DFT results

rhombohedral F$_{6}$HgSn in #148 by HSE06 (remark: or more) → HSE06 minimum direct CB1–CB2 splitting near the CBM 3 eV, minimum vertical separation between the two lowest conduction bands near the CBM (HSE06, up to 5 eV) 5.00 eV
monoclinic O$_{3}$Tl$_{4}$ in #11, carriers: both by HSE06 → HSE06 minimum direct CB1–CB2 splitting near the CBM 0.04 eV, minimum vertical separation between the two lowest conduction bands near the CBM (HSE06, up to 5 eV) 0.04 eV, smallest principal hole effective mass (HSE06) 0.71 m_0, HSE06 hole effective mass along the heaviest direction 0.96 m_0, HSE06 density-of-states hole mass m$_{dh}$ 1.30 m_0, assured hole density-of-states effective mass (HSE06) 1.22 m_0
bixbyite In$_{2}$O$_{3}$ in #206, carriers: electrons by HSE06 (remark: or more) → HSE06 minimum direct CB1–CB2 splitting near the CBM 3 eV
tetragonal HgK$_{2}$O$_{4}$Si in #82 by HSE06 (remark: or more) → HSE06 minimum direct CB1–CB2 splitting near the CBM 3 eV
alpha-P$_{2}$Zn$_{3}$, carriers: both by HSE06 → HSE06 minimum direct CB1–CB2 splitting near the CBM 0.03 eV, minimum vertical separation between the two lowest conduction bands near the CBM (HSE06, up to 5 eV) 0.03 eV, smallest principal hole effective mass (HSE06) 0.46 m_0, HSE06 hole effective mass along the heaviest direction 0.47 m_0, HSE06 density-of-states hole mass m$_{dh}$ 1.07 m_0, assured hole density-of-states effective mass (HSE06) 1.07 m_0